Crystal, Space group, Case, Method, Result
Cu1 In1 Te2, I-42d, H_{i}, "the study of a defect (r²SCAN, against HSE06's band edges)", "defect formation energy (DFE) with EF at the center of the band gap, under defect-favoring growth conditions 1.85 eV"
As2 O7 Zn2, C2/c, H_{i}, "the study of a defect (r²SCAN, against HSE06's band edges)", "defect formation energy (DFE) with EF at the center of the band gap, under defect-favoring growth conditions 0.32 eV"
ordered Mg0.25Hg0.75Se, P-43m, Tc_{Hg}, "the study of a defect (r²SCAN+rVV10, against HSE06's band edges)", "defect formation energy (DFE) with EF at the center of the band gap, under defect-favoring growth conditions 1.70 eV"
GaSeI, Pca21, As on Se's site, "the study of a defect (r²SCAN+rVV10, against HSE06's band edges, with one trapped carrier's self-interaction removed)", "defect formation energy (DFE) with EF at the center of the band gap, under defect-favoring growth conditions 0.41 eV"
Mg31 O40 Ru1 Zn8, P4/m, H_{i}, "the study of a defect (r²SCAN, against HSE06's band edges)", "defect formation energy (DFE) with EF at the center of the band gap, under defect-favoring growth conditions 3.29 eV"
Al1 Sb1 Te1 Zn1, R3m, H_{i}, "the study of a defect (r²SCAN, against HSE06's band edges)", "defect formation energy (DFE) with EF at the center of the band gap, under defect-favoring growth conditions 1.86 eV"
Ag12Ti5SnS18, P21, Cl on S's site, "the study of a defect (r²SCAN+rVV10, against HSE06's band edges)", "defect formation energy (DFE) with EF at the center of the band gap, under defect-favoring growth conditions 0.20 eV"
double perovskite La2MgGeO6, -, Ru_{i}, "the study of a defect (r²SCAN, against HSE06's band edges)", "defect formation energy (DFE) with EF at the center of the band gap, under defect-favoring growth conditions 6.32 eV; mid-gap formation enthalpy ΔHf of the Ru interstitial (Δμ_Ru = 0 relative to the element) 6.32 eV"
alpha-quartz GeO2, P3121, interstitial Cu, "the study of a defect (r²SCAN, against HSE06's band edges, with one trapped carrier's self-interaction removed)", "defect formation energy (DFE) with EF at the center of the band gap, under defect-favoring growth conditions 0.47 eV; mid-gap formation enthalpy ΔHf of the Cu interstitial (Δμ_Cu = 0 relative to the element) 0.47 eV"
TlSbO2, C2/c, Sn on Sb's site, "the study of a defect (r²SCAN+rVV10, against HSE06's band edges, with one trapped carrier's self-interaction removed)", "defect formation energy (DFE) with EF at the center of the band gap, under defect-favoring growth conditions 1.29 eV"
wurtzite AlP, P63mc, Si on P's site, "the study of a defect (r²SCAN+rVV10, against HSE06's band edges, with one trapped carrier's self-interaction removed)", "defect formation energy (DFE) with EF at the center of the band gap, under defect-favoring growth conditions 1.06 eV"
BaTi2O5, C2, interstitial H, "the study of a defect (r²SCAN, against HSE06's band edges, with one trapped carrier's self-interaction removed)", "defect formation energy (DFE) with EF at the center of the band gap, under defect-favoring growth conditions -0.25 eV"
Ca1 In2 P2, R-3m, H_{i}, "the study of a defect (r²SCAN, against HSE06's band edges)", "defect formation energy (DFE) with EF at the center of the band gap, under defect-favoring growth conditions 1.73 eV"
Cu2 Mg1 S1 Se3 Si1, Cm, As_{Se}, "the study of a defect (r²SCAN, against HSE06's band edges, with one trapped carrier's self-interaction removed)", "defect formation energy (DFE) with EF at the center of the band gap, under defect-favoring growth conditions 0.80 eV"
Hf3 O12 Sc4, P-1, Cu_{i}, "the study of a defect (r²SCAN, against HSE06's band edges)", "defect formation energy (DFE) with EF at the center of the band gap, under defect-favoring growth conditions 2.73 eV; mid-gap formation enthalpy ΔHf of the Cu interstitial (Δμ_Cu = 0 relative to the element) 2.73 eV"
Lu2 O2 Se1, P63/mmc, N_{O}, "the study of a defect (r²SCAN+rVV10, against HSE06's band edges, with one trapped carrier's self-interaction removed)", "defect formation energy (DFE) with EF at the center of the band gap, under defect-favoring growth conditions 0.23 eV"